Crystal	Symmetry	Case	Method	Remark	Result
gas-phase dissociation InEtCl → InCl + C2H5	-	-	r2SCAN-D4//ωB97X-D3(BJ)	not checked against measurements	bond dissociation energy at 0 K 0.43 eV
amorphous HfO2 with 6.7 OH per nm²	-	reaction BuPO3H2 → O2P(OH)Bu* + H* (by O-H scission; BuPO3H2 = butylphosphonic acid), 1.19 nm² cell	ωB97M-V//r2SCAN+rVV10	r2SCAN+rVV10 missed its lab check on barriers; a lower path may exist; one patch of a glass that a learned potential made	activation barrier (from the adsorbed state) 0.02 eV; transition-state energy (relative to the separated reactants) -2.13 eV
SiO2(101) surface (α-cristobalite) bearing 4.9 OH/nm² as single silanols	-	reaction O-Mo(NtBu)2(NMe2)* → O-Mo(NtBu)(NMe2)(NH)* + Me2C=CH2 (alkene elimination; following O-H* + Mo(NtBu)2(NMe2)2 → O-Mo(NtBu)2(NMe2)* + HNMe2; the grafted Mo is bonded to one O of the surface), 1.63 nm² simulation cell	r2SCAN+rVV10	-	zero-point correction to the activation barrier (from an intermediate) -0.24 eV; zero-point correction to the reaction energy (to the separated products) -0.14 eV
NH2/NH-terminated amorphous Si3N4 (4.3 NH2/nm², 4.3 NH/nm²)	-	reaction [C2H3O2]* + Mo(CO)6 → [C2H3O2]Mo(CO)5* + CO at a full inhibitor layer of acetic acid (bound by AcOH + NH2* → C2H3O2* + NH3; 4.3 per nm²), less one molecule per cell,, 1.16 nm² periodic slab model	optB88-vdW//r2SCAN+rVV10	not checked against measurements; its edge-sharing tetrahedra may be unusually reactive; one patch of a glass that a learned potential made; the slab has a lower form	transition-state energy (relative to the separated reactants) 0.41 eV; activation barrier (from the adsorbed state) 1.17 eV; reaction energy (from the separated reactants to the adsorbed products) -0.15 eV; reaction energy (from the separated reactants to the separated products) 0.07 eV
adlayer of MoCp on Mo/Si-terminated tetragonal MoSi2(110)	-	periodic surface cell of 1.61 square nanometres	rev-vdW-DF2	not checked against measurements; at best metastable in rev-vdW-DF2; a forced packing, past saturation; lies above a mixture of thinner and denser layers in rev-vdW-DF2	mean formation energy per adsorbate (5.0 per nm², against Mo(s), CH4(g) and H2(g)) 5.74 eV
process e⁻ + B(CF3)2 → B(CF3) + CF3⁻ (dissociative attachment, gas phase)	-	-	ωB97M-V//ωB97X-D3(BJ)	not checked against measurements	thermochemical threshold energy at 0 K 1.40 eV
reaction [Cu(H2O)6]²⁺ + NO3⁻ ⇌ [Cu(NO3)(H2O)5]⁺ + H2O in aqueous solution	-	ligand, in any protonation state: nitrate	ωB97M-V/SMD//B3LYP-D4 with 12 explicit outer waters	this method missed its lab check; the method's mean absolute error on like measurements is 1.8 log units	log10 of the binding constant at 25 °C 0.7; standard Gibbs energy of reaction at 25 °C -3.9 kJ/mol
interstitial H in amorphous In-Ga-Zn oxide (In:Ga:Zn = 1:4:1)	-	mean over samples, Fermi level at the conduction band minimum, against ½H2	HISS	a learned potential made the glass; the activation energy is too high, to judge by measurements	lowest formation energy plus long-range migration barrier (charge +1) 1.17 eV
sandwich of non-crystalline Al2O3 between TaN(001) slabs (oxygen content raised by 4.8 atoms per nm²)	-	model's only Al atom bonded to five O and one N in the amorphous Al2O3 in a stack	PBEsol on r2SCAN geometries	atoms' shifts narrowly missed their lab check; one small model of the interface; the stack has a lower, rebuilt form; the shift's zero is unsure by a few tenths of an eV; the frozen core made Al's shifts 12% off in test molecules	initial-state Al 2p binding-energy shift (relative to the mean line 3 to 5.5 Å from the metal in the amorphous Al2O3) 0.09 eV
non-crystalline InGaZnO4	-	O atom (bonded to 3 In and 1 Ga; 3.28 Å from the defect) at an O vacancy (charge +2; the missing O was bonded to 2 In, 1 Ga and 1 Zn; nearest metals In at 2.3 Å, In at 2.3 Å, Zn at 2.5 Å, Ga at 2.9 Å and Ga at 3.2 Å)	r²SCAN	such values missed their lab check; a learned potential made the glass	quadrupole coupling C_Q of ¹⁷O 1.86 MHz; field-gradient asymmetry η 0.82
a-In–Ga–Zn–O with cation ratio In:Ga:Zn = 2:1:2	-	Zn atom (neighbours O at 1.97, 2.01 and 2.03 Å; H at 1.61 Å; nearest metal Ga at 3.05 Å; 1.61 Å from the defect) at an O vacancy holding two H (charge +2; as one H on metal and a hydroxyl; the missing O was bonded to 2 In, 1 Ga and 1 Zn; nearest metals Zn at 1.9 Å, In at 2.2 Å, Ga at 2.4 Å, In at 2.6 Å and Zn at 3.2 Å)	r²SCAN	not checked against measurements; a learned potential made the glass; without the cell's charged background, about 0.2 eV higher per unit of positive charge; with the core hole its sign may differ	initial-state Zn 1s binding-energy shift (relative to its element's mean in the defect-free film) 0.84 eV; initial-state Zn 1s binding-energy shift (relative to the same atom without the defect) 0.44 eV
SiF(CH3)3(ads) on Ir(111)	-	-	rev-vdW-DF2	this method missed its lab check	adsorption energy (negative if bound) -0.41 eV; formation energy (against CH4(g), SiH4(g), HF(g) and H2(g)) -1.12 eV
InMe3 adsorbed on Si(100)-(2×1), with one H on each dimer atom	-	adsorbed without dissociation, 0.85/nm²	r2SCAN+rVV10	at best metastable, as a reacted form is lower in r2SCAN+rVV10	net Bader charge on the adsorbate -0.04 e; vacuum level shift on adsorption 0.13 eV
amorphous Al2O3 with 7.2×10¹⁴ OH/cm²	-	reaction O-H* + MoO2Cl2 → O-MoO2Cl* + HCl at a full inhibitor layer of benzotriazole (bound by benzotriazole + OH* → C6H4N3* + H2O; 3.6 per nm²), less one molecule per cell,, supercell area 1.11 nm², p_gas = 10 Pa	transition-state theory on optB88-vdW//r2SCAN+rVV10	not checked against measurements; one patch of a glass that a learned potential made; the slab has a lower form; with estimated vibrations	Arrhenius activation energy of the reaction from the adsorbed state (400 °C) 0.97 eV; log10 of the rate constant of the reaction from the adsorbed state in s⁻¹ (400 °C) 6.0; log10 of the reverse rate constant in s⁻¹ (400 °C) 11.2; log10 of the reaction probability per collision (400 °C) -2.5
tetragonal P42/nmc Hf0.5Zr0.5O2 with Sc substituting 6.25% of the cation sites and charge-compensating vacancies on 1.56% of the O sites	-	film constrained in plane to the (111) net of the polar phase, biaxially strained by -3%, own lowest-energy orientation, alloy modeled by one Hf15Zr15Sc2O63 SQS	HSE06 on r2SCAN+rVV10 geometries	not checked against measurements; the tetragonal cell is distorted, and is tetragonal only on average	highest filled level relative to the polar Pca21 film's (aligned at the anions) -0.12 eV; lowest empty level relative to the polar Pca21 film's (aligned at the anions) 0.03 eV
a-In–Ga–Zn–O with cation ratio In:Ga:Zn = 4:2:3	-	In atom (bonded to 6 O; 3.75 Å from the defect) at interstitial H (charge -1; as H on metal; nearest metals Zn at 1.6 Å, In at 1.9 Å, In at 2.4 Å, In at 3.1 Å and In at 3.2 Å)	LAK on r2SCAN geometries	such values missed their lab check, which had only other elements; a learned potential made the glass; usually not the lowest form at this charge; includes a lasting rearrangement of the glass	quadrupole coupling C_Q of ¹¹⁵In -187 MHz
the gas-phase dissociation LuI → Lu + I	-	-	PBE0-D3(BJ)//ωB97X-D3(BJ)	not checked against measurements; includes a large, rough spin-orbit shift; an atom's spin-orbit lowering may be too small	bond dissociation energy at 0 K 3.95 eV
oxygen vacancy with incorporated nitrogen near the interface between amorphous HfO2 and the amorphous In2O3 beneath it	-	1.0 angstroms inside the HfO2 (amorphous) from interface 1	HISS	one site in one model; shallow levels aren't counted; includes a wider rearrangement of the stack	stable charge with the Fermi level at the VBM of amorphous In2O3 4 e; stable charge with the Fermi level at the CBM of amorphous In2O3 -1 e
hexagonal Ru	P6_3/mmc	vacancy-assisted hafnium migration, substituting for Ru, as a complex with a vacant Ru site	r²SCAN	-	Bader charge of Hf (in the lowest state) 1.63 e; magnetic moment of Hf (in the lowest state) 0.0 μB; relaxation volume (in the lowest state) 1.8 Å³; shortest Hf-Ru distance (in the lowest state) 2.64 Å
hawleyite (CdS)	-	substitutional germanium on the sulfur site (Ge_S), under the most favourable growth conditions for the dopant, Δμ_Ge = 0 eV and Δμ_S = -1.61 eV relative to the elemental phases	r2SCAN with HSE06 band edges	an unsure finite-size correction; not checked against measurements	formation energy with Fermi level at valence band top (charge +4) -0.83 eV
hydrogenated amorphous silicon carbonitride (SiCN:H) with 21% H (modelled as Si46N32C26H28)	-	one He atom, at one cell's lowest site, centred 2.19 Å from the nearest atom of the undisturbed glass, closest contact He to H 2.20 Å	PBE0-D3(BJ) on r2SCAN+rVV10 geometries	not checked against measurements; the glass is a bond-switching model	solution energy (from the free gas, negative if bound) -0.02 eV
V_O–2F complex near the interface of a-HfO2 on a-InGa3Zn2O8	-	1.0 angstroms inside the HfO2 (amorphous) from interface 1	TASK	one site in one model; a metastable level in HSE06; the glass itself may hold the carrier; the same calculation in HSE06 missed its lab check	transition level above valence band of amorphous InGa3Zn2O8 (+2/+1) 0.53 eV
clean TiN(100) surface	-	reaction Mo(NtBu)2(NMe2)2 → Mo(NtBu)2(NMe2)* + NMe2* (Mo(NtBu)2(NMe2)2 = bis(tert-butylimido)bis(dimethylamido)molybdenum) at a full inhibitor layer of butanal (bound by butanal → C4H7O* + ½ H2; 5.6 per nm²), supercell area 1.78 nm², p_gas = 10 Pa	transition-state theory on r2SCAN+rVV10	not checked against measurements; from a constrained structure, not a true saddle; its electronic state is in doubt; the final products' energy is unknown; the inhibitors move aside, over an unknown barrier; with estimated vibrations	log10 of the net rate per site in s⁻¹, ignoring competing reactions (150 °C) -52.8; log10 of the net rate per site in s⁻¹, ignoring competing reactions (250 °C) -44.1; log10 of the net rate per site in s⁻¹, ignoring competing reactions (350 °C) -38.2
the reaction Al(N(CH3)2)2F* → Al(N(CH3)2)2* + F* on Al-terminated RuAl(100)	-	-	optB88-vdW//rev-vdW-DF2	the same calculation in rev-vdW-DF2 missed its lab check	activation barrier from the adsorbed reactant 1.18 eV; energy of the transition state relative to the gas-phase reactant -2.30 eV